Relaxed structures from a DFT study of Fe on Al's site at the Al core of the 90° Shockley partial in AlAs (F-43m)

They can include metastable forms and reference structures, such as a clean host or a free molecule. Learned potentials proposed many of the starting structures, and made any amorphous part.

The defect in the dipole's cell (Al287As288Fe, charge +1, net moment 4 μB), relaxed in r2SCAN:
576
Lattice="19.6482 -19.728 0.0167 22.0094 19.728 -0.0284 0 0 16.0645" pbc="T T T"
As 10.992 -10.272 0.022
As 17.98 -10.269 0.007
Al 20.304 -9.45 0.005
As 20.339 -6.987 0.008
As 27.229 -6.997 0.005
Al 22.659 -6.162 0.005
Al 29.538 -6.212 0.026
Al 8.615 -6.141 0.016
As 36.282 -3.793 -0.007
As 8.53 -3.681 0.019
As 22.788 -3.697 0.003
As 29.604 -3.744 0.022
Al 3.83 -2.867 0.006
Al 18.2 -2.866 0
Al 25.11 -2.864 -0.005
As 3.52 -0.409 0.011
As 35.482 2.833 0.007
As 7.644 2.888 -0.004
As 21.186 2.874 -0.003
As 14.403 3.021 -0.001
Al 23.518 3.712 -0.005
Al 16.689 3.765 0.009
As 30.653 6.113 0.039
As 16.757 6.205 0.015
As 23.633 6.171 0.001
Al 12.166 7.005 -0.003
Al 19.054 7.007 0.006
Al 25.963 6.985 0.006
Al 32.991 6.967 0.004
As 12.158 9.44 -0.002
As 26 9.45 0.001
As 19.071 9.458 0.01
Al 14.462 10.227 0.035
Al 21.371 10.286 -0.001
Al 28.328 10.272 0.011
As 21.331 12.747 -0.008
As 28.303 12.739 -0.006
Al 16.725 13.487 -0.001
Al 23.639 13.57 -0.012
Al 18.891 16.831 -0.025
Al 7.968 0.429 0.054
Al 30.635 3.631 0.1
As 14.433 12.672 0.078
Al 31.922 -3.016 0.233
Al 13.962 0.624 0.265
As 32.479 -0.608 0.746
Al 11.662 0.619 1.424
As 34.784 -0.614 1.748
As 12.269 -3.593 1.875
As 28.843 -0.472 1.946
Al 24.357 0.428 1.936
As 10.976 2.945 1.944
As 16.991 -16.842 2.005
Al 19.306 -16.014 2.006
As 19.182 -13.558 2.01
As 26.068 -13.518 1.99
Al 14.483 -12.761 2.017
Al 21.494 -12.737 2.007
As 14.477 -10.277 2.011
As 21.455 -10.278 2.01
As 28.337 -10.262 2.003
Al 23.762 -9.452 2.008
Al 30.653 -9.512 2.017
Al 9.83 -9.409 2.034
Al 16.814 -9.446 2.016
As 30.644 -7.08 2.02
As 16.853 -6.974 2.019
As 23.788 -6.993 2.011
As 9.845 -6.916 2.022
Al 19.192 -6.158 2.016
Al 26.096 -6.182 2.009
Al 12.196 -6.076 1.959
As 5.038 -3.676 2.023
As 19.321 -3.694 2.02
As 26.191 -3.719 2.005
Al 35.153 -3.046 2.018
Al 21.663 -2.861 2.007
Al 28.498 -2.931 2.02
Al 14.706 -2.819 1.992
As 22.001 -0.409 1.985
Al 4.653 0.425 2.039
Al 17.539 0.412 2.037
Al 39.344 0.434 1.953
As 4.231 2.868 1.994
As 17.768 2.871 2.013
As 24.688 2.877 1.994
Al 34.203 3.585 2.019
Al 20.07 3.707 2.013
Al 27.056 3.68 2.004
Al 6.485 3.767 1.97
Al 13.242 3.809 1.987
As 27.14 6.148 2.009
As 34.154 6.08 2.002
As 13.301 6.242 2.015
As 20.18 6.165 2.014
Al 8.712 7.029 1.97
Al 15.61 6.997 2.023
Al 22.488 7 2.011
Al 29.486 6.957 2.05
As 15.616 9.439 2.037
As 29.516 9.443 2.02
As 22.524 9.462 2.009
Al 17.913 10.258 2.018
Al 24.841 10.287 2.008
As 17.873 12.712 2.017
As 24.814 12.752 1.999
Al 20.163 13.551 2.001
Al 27.134 13.586 2.004
As 20.047 16.011 1.984
Al 22.335 16.851 1.977
As 22.024 19.309 1.952
Al 32.935 -6.302 2.128
Al 7.362 -2.802 2.054
As 15.265 -0.421 2.067
As 7.025 -0.351 2.158
As 31.767 2.782 2.155
As 32.892 -3.866 2.27
Al 31.076 0.413 2.479
As 11.815 -0.403 3.7
Al 11.2 -2.772 3.934
As 38.136 -0.42 3.908
Al 27.69 0.416 3.901
Al 35.752 0.419 3.882
As 20.447 -16.853 4.017
Al 22.745 -16.021 4.02
As 15.685 -13.564 4.02
As 22.633 -13.567 4.018
Al 18.013 -12.738 4.019
Al 24.928 -12.737 4.015
As 10.994 -10.282 4.033
As 17.982 -10.275 4.02
As 24.886 -10.287 4.018
Al 20.305 -9.454 4.019
Al 27.185 -9.484 4.012
Al 13.319 -9.408 4.015
As 20.34 -6.992 4.021
As 27.183 -7.046 4.019
As 13.341 -6.919 3.998
Al 29.499 -6.333 4.027
Al 22.658 -6.165 4.019
Al 15.698 -6.125 4.03
Al 8.686 -6.019 4.031
As 29.489 -3.915 4.011
As 36.289 -3.768 4.047
As 15.801 -3.656 4.043
As 22.779 -3.703 4.016
As 8.717 -3.5 4.032
Al 3.795 -2.878 4.018
Al 18.183 -2.852 4.03
Al 25.097 -2.877 4.01
As 3.446 -0.426 3.994
As 25.383 -0.42 3.982
Al 1.129 0.422 3.985
Al 14.102 0.398 4.049
Al 20.909 0.422 4.033
As 28.209 2.839 4.035
As 14.331 2.868 3.973
As 21.207 2.874 4.017
As 35.463 2.86 4.006
As 7.566 3.019 3.993
Al 16.628 3.693 4.013
Al 23.535 3.71 4.008
Al 37.807 3.702 3.982
Al 9.862 3.804 3.96
As 9.86 6.245 3.966
As 16.725 6.151 4.026
As 23.649 6.174 4.014
Al 12.158 7.027 4.015
Al 19.029 6.975 4.02
Al 25.978 6.998 4.015
Al 32.993 6.955 4.017
As 19.056 9.431 4.021
As 12.152 9.462 4.022
As 26.024 9.471 4.012
Al 21.358 10.269 4.016
Al 28.355 10.313 4.02
As 21.318 12.729 4.009
As 28.363 12.801 4.005
Al 16.726 13.502 4.034
Al 23.623 13.555 4.003
As 23.501 16.014 3.989
Al 18.888 16.853 3.982
As 18.567 -0.409 4.088
As 30.648 6.106 4.082
Al 14.467 10.214 4.051
As 14.451 12.65 4.094
Al 8.046 0.62 4.242
Al 30.621 3.625 4.151
Al 31.7 -3.041 4.272
As 31.183 -0.622 4.806
Al 10.363 0.617 5.351
As 28.869 -0.617 5.782
As 34.814 -0.479 5.922
Al 39.312 0.423 5.933
As 10.985 2.942 5.932
As 16.967 -16.851 6.022
Al 19.289 -16.024 6.028
As 19.172 -13.565 6.031
As 26.066 -13.522 6.036
Al 14.518 -12.722 6.03
Al 21.485 -12.744 6.031
As 14.494 -10.251 6.022
As 21.446 -10.285 6.031
As 28.338 -10.263 6.02
Al 23.753 -9.463 6.028
Al 30.648 -9.493 6.046
Al 9.83 -9.414 6.039
Al 16.828 -9.437 6.029
As 16.865 -6.973 6.029
As 23.773 -7.007 6.03
As 9.843 -6.921 6.033
Al 19.201 -6.158 6.031
Al 26.081 -6.212 6.03
Al 12.189 -6.071 6.024
As 26.153 -3.76 6.027
As 5.009 -3.709 6.016
As 19.33 -3.698 6.032
As 12.25 -3.583 6.026
Al 28.462 -3.038 6.009
Al 21.669 -2.865 6.029
Al 35.129 -2.943 6.037
Al 7.32 -2.82 6.015
As 22.009 -0.416 6.046
Al 4.476 0.413 6.039
Al 24.334 0.439 6.014
As 4.219 2.873 6.016
As 17.744 2.866 6.027
As 24.671 2.886 6.026
Al 13.271 3.737 5.982
Al 20.06 3.695 6.021
Al 27.026 3.702 6.022
Al 34.282 3.696 6.049
Al 6.485 3.76 6.02
As 13.294 6.186 6.005
As 20.172 6.156 6.026
As 27.13 6.165 6.03
As 34.202 6.159 6.023
Al 8.713 7.024 5.979
Al 15.597 6.978 6.033
Al 22.485 6.988 6.021
As 22.519 9.45 6.022
As 29.511 9.457 6.034
Al 17.911 10.24 6.03
Al 24.836 10.272 6.019
As 17.879 12.691 6.029
As 24.802 12.735 6.01
Al 20.161 13.553 6.015
Al 27.121 13.562 6.005
As 20.042 16.017 5.995
Al 22.331 16.855 5.994
As 22.018 19.316 5.966
As 30.642 -7.056 6.056
Al 32.944 -6.294 6.113
Al 14.66 -2.798 6.069
As 6.744 -0.42 6.06
Al 17.371 0.42 6.084
Al 29.474 6.978 6.065
As 15.611 9.424 6.056
As 32.911 -3.854 6.198
As 14.988 -0.352 6.196
As 31.948 2.835 6.173
Al 32.598 0.456 6.486
As 10.2 -0.424 7.62
Al 10.837 -2.796 7.931
Al 27.933 0.42 7.918
Al 35.969 0.398 7.885
Al 9.88 3.795 7.926
As 20.448 -16.855 8.039
Al 22.747 -16.024 8.04
As 15.685 -13.557 8.042
As 22.642 -13.564 8.04
Al 18.012 -12.733 8.041
Al 24.933 -12.712 8.04
As 17.98 -10.269 8.041
As 24.903 -10.261 8.039
Al 27.21 -9.453 8.031
Al 13.324 -9.426 8.036
Al 20.303 -9.45 8.039
As 20.339 -6.987 8.042
As 27.229 -6.999 8.039
As 13.361 -6.948 8.018
Al 22.659 -6.162 8.039
Al 8.611 -6.143 8.041
Al 15.712 -6.144 8.041
As 36.281 -3.794 8.025
As 8.522 -3.685 8.031
As 15.833 -3.683 8.046
As 22.788 -3.698 8.038
Al 3.815 -2.871 8.031
Al 18.197 -2.868 8.046
Al 25.11 -2.864 8.029
As 25.548 -0.417 7.959
As 38.275 -0.433 7.972
Al 1.115 0.417 8.04
Al 7.93 0.4 8.009
Al 20.859 0.422 8.037
As 35.481 2.832 8.041
As 7.64 2.871 7.987
As 21.181 2.872 8.038
As 28.241 2.859 8.007
As 14.403 3.015 8.017
Al 23.514 3.71 8.032
Al 37.807 3.709 8.016
Al 16.688 3.76 8.035
As 9.855 6.231 7.977
As 16.754 6.201 8.043
As 23.631 6.169 8.035
Al 12.163 6.999 8.007
Al 19.051 7.003 8.036
Al 25.961 6.983 8.039
Al 32.992 6.966 8.034
As 12.157 9.435 8.023
As 25.999 9.447 8.033
As 19.068 9.455 8.041
Al 21.368 10.282 8.03
Al 28.326 10.269 8.042
As 21.325 12.742 8.024
As 28.3 12.735 8.021
Al 16.724 13.486 8.031
Al 23.632 13.564 8.017
As 23.515 16.024 8.003
Al 18.889 16.83 8.008
As 10.992 -10.273 8.051
Al 29.538 -6.212 8.058
As 29.604 -3.745 8.053
As 3.459 -0.42 8.091
As 18.521 -0.42 8.07
Al 30.636 3.631 8.132
As 30.653 6.112 8.07
Al 14.46 10.225 8.063
As 14.432 12.67 8.109
Al 31.922 -3.017 8.264
Al 13.959 0.62 8.272
As 32.48 -0.609 8.776
Al 11.594 0.66 9.284
As 34.783 -0.615 9.781
As 12.229 -3.556 9.916
As 10.983 2.977 9.921
As 16.989 -16.843 10.043
Al 19.303 -16.014 10.046
As 19.181 -13.558 10.046
As 26.086 -13.552 10.033
Al 21.492 -12.736 10.044
As 14.477 -10.279 10.047
As 21.455 -10.278 10.044
As 28.341 -10.275 10.034
Al 23.762 -9.452 10.046
Al 30.655 -9.517 10.044
As 23.79 -6.994 10.045
As 9.841 -6.923 10.047
Al 26.097 -6.184 10.043
Al 12.183 -6.056 9.996
As 5.028 -3.683 10.046
As 26.194 -3.722 10.037
Al 21.664 -2.863 10.043
Al 14.672 -2.822 10.036
As 28.847 -0.473 9.976
As 22.003 -0.412 10.029
Al 24.358 0.427 9.972
Al 39.333 0.433 9.998
As 4.258 2.868 10.029
As 24.687 2.875 10.029
Al 6.532 3.725 9.987
Al 20.052 3.7 10.05
Al 27.056 3.678 10.037
Al 13.245 3.832 9.989
As 27.139 6.146 10.043
As 34.152 6.08 10.034
As 20.17 6.159 10.047
As 13.3 6.258 10.035
Al 8.723 7.015 9.992
Al 15.612 7.001 10.049
Al 22.481 6.995 10.044
As 22.519 9.458 10.041
Al 17.913 10.258 10.05
Al 24.837 10.282 10.039
As 17.872 12.712 10.05
As 24.809 12.748 10.029
Al 20.162 13.549 10.034
Al 27.13 13.578 10.029
As 20.045 16.009 10.018
Al 22.333 16.849 10.012
As 22.008 19.305 10.013
Al 14.482 -12.762 10.051
Al 9.83 -9.415 10.062
Al 16.814 -9.448 10.05
As 30.643 -7.084 10.051
As 16.854 -6.978 10.057
Al 19.193 -6.162 10.051
As 19.323 -3.698 10.059
Al 35.152 -3.047 10.051
Al 28.5 -2.932 10.052
Al 7.356 -2.836 10.066
Al 4.659 0.425 10.075
Al 17.448 0.412 10.107
As 17.74 2.866 10.053
Al 34.202 3.585 10.052
Al 29.485 6.955 10.082
As 15.617 9.442 10.067
As 29.514 9.44 10.052
Al 32.935 -6.304 10.159
As 7.064 -0.375 10.162
As 15.124 -0.404 10.171
As 31.767 2.782 10.187
As 32.892 -3.867 10.301
Al 31.078 0.412 10.51
As 11.364 -0.317 11.639
As 38.126 -0.422 11.947
Al 27.696 0.415 11.932
Al 35.745 0.418 11.917
As 20.464 -16.851 12.05
Al 24.939 -12.748 12.045
As 24.892 -10.297 12.049
Al 27.191 -9.492 12.044
Al 13.315 -9.405 12.046
As 13.335 -6.911 12.027
As 29.49 -3.918 12.043
As 22.783 -3.705 12.047
Al 25.101 -2.879 12.041
Al 11.094 -2.777 11.967
As 3.479 -0.427 12.038
As 25.392 -0.423 12.012
Al 1.148 0.425 12.024
As 14.277 2.9 12.01
As 21.196 2.871 12.05
As 35.46 2.86 12.039
As 7.662 2.967 12.024
Al 16.602 3.691 12.049
Al 23.528 3.707 12.04
Al 37.804 3.702 12.016
Al 9.932 3.806 11.972
As 9.875 6.242 11.999
As 23.642 6.17 12.046
Al 12.17 7.036 12.045
Al 25.973 6.993 12.047
Al 32.992 6.955 12.049
As 26.017 9.465 12.044
Al 21.356 10.268 12.049
As 21.32 12.729 12.042
As 28.347 12.785 12.036
Al 23.626 13.556 12.036
As 23.509 16.016 12.021
Al 18.887 16.852 12.016
Al 22.764 -16.021 12.05
As 15.682 -13.565 12.053
As 22.641 -13.568 12.051
Al 18.01 -12.739 12.052
As 10.992 -10.282 12.065
As 17.982 -10.277 12.053
Al 20.304 -9.456 12.052
As 27.186 -7.053 12.051
As 20.343 -6.996 12.053
Al 29.5 -6.337 12.059
Al 22.659 -6.165 12.05
Al 8.672 -6.065 12.059
Al 15.695 -6.125 12.062
As 36.289 -3.769 12.081
As 15.79 -3.657 12.075
As 8.673 -3.56 12.054
Al 3.806 -2.882 12.05
Al 18.174 -2.857 12.062
As 18.537 -0.412 12.12
Al 20.89 0.42 12.063
Al 13.861 0.463 12.105
As 28.21 2.838 12.067
As 16.713 6.15 12.059
As 30.648 6.106 12.114
Al 19.021 6.972 12.052
As 19.054 9.43 12.054
As 12.154 9.468 12.053
Al 14.471 10.217 12.083
Al 28.347 10.301 12.052
As 14.451 12.651 12.126
Al 16.726 13.502 12.066
Al 8.169 0.58 12.172
Al 30.621 3.625 12.183
Al 31.701 -3.042 12.304
As 31.184 -0.624 12.838
Fe 10.596 0.635 13.663
As 28.871 -0.618 13.814
As 14.493 -10.252 14.05
Al 12.18 -6.061 14.048
As 12.219 -3.561 14.039
Al 28.464 -3.039 14.04
As 34.81 -0.48 13.956
Al 4.588 0.426 14.033
Al 24.341 0.438 14.038
Al 39.315 0.424 13.963
As 4.259 2.876 14.038
As 10.979 2.982 14.007
Al 13.274 3.773 14.047
As 13.294 6.214 14.049
Al 8.728 7.016 14.018
As 24.807 12.741 14.043
Al 20.165 13.555 14.047
Al 27.129 13.567 14.042
As 20.047 16.019 14.027
Al 22.338 16.857 14.026
As 22.024 19.316 13.994
As 16.971 -16.851 14.052
Al 19.294 -16.024 14.055
As 19.173 -13.565 14.061
As 26.087 -13.544 14.057
Al 14.516 -12.723 14.061
Al 21.486 -12.745 14.059
As 21.447 -10.286 14.061
As 28.343 -10.27 14.053
Al 23.754 -9.462 14.054
Al 30.652 -9.494 14.081
Al 9.83 -9.418 14.074
Al 16.828 -9.44 14.059
As 30.642 -7.058 14.089
As 16.867 -6.978 14.056
As 23.775 -7.007 14.06
As 9.84 -6.926 14.069
Al 32.945 -6.295 14.146
Al 19.202 -6.162 14.059
Al 26.083 -6.213 14.06
As 26.155 -3.761 14.058
As 5.025 -3.697 14.054
As 19.333 -3.704 14.057
Al 21.672 -2.868 14.056
Al 35.128 -2.944 14.07
Al 7.349 -2.846 14.055
Al 14.636 -2.793 14.091
As 6.932 -0.399 14.061
As 22.018 -0.419 14.06
Al 17.315 0.424 14.095
As 17.724 2.866 14.056
As 24.672 2.885 14.054
Al 6.536 3.734 14.059
Al 20.047 3.693 14.052
Al 27.027 3.701 14.052
Al 34.28 3.696 14.082
As 20.167 6.156 14.058
As 27.13 6.164 14.062
As 34.2 6.159 14.056
Al 15.603 6.987 14.072
Al 22.481 6.988 14.053
Al 29.473 6.977 14.098
As 15.614 9.431 14.09
As 22.519 9.452 14.054
As 29.509 9.455 14.067
Al 17.914 10.244 14.063
Al 24.837 10.276 14.052
As 17.882 12.694 14.062
As 32.91 -3.855 14.232
As 14.889 -0.333 14.193
As 31.946 2.834 14.206
Al 32.596 0.456 14.521
As 10.238 -0.432 15.815
Al 27.933 0.42 15.949
Al 35.969 0.399 15.915
As 13.362 -6.95 16.035
Al 10.855 -2.818 15.998
As 18.542 -0.421 16.045
As 25.548 -0.417 15.988
As 38.274 -0.433 15.999
Al 1.153 0.42 16.044
Al 20.873 0.423 16.042
As 28.241 2.859 16.038
Al 37.809 3.709 16.045
Al 9.886 3.806 16.029
As 9.859 6.239 16.03
As 23.526 16.032 16.036
As 20.457 -16.855 16.06
Al 22.756 -16.025 16.063
As 15.685 -13.557 16.072
As 22.645 -13.565 16.063
Al 18.012 -12.733 16.071
Al 24.934 -12.709 16.053
As 24.904 -10.258 16.06
Al 27.21 -9.451 16.06
Al 13.325 -9.427 16.061
Al 15.713 -6.144 16.062
As 15.836 -3.683 16.054
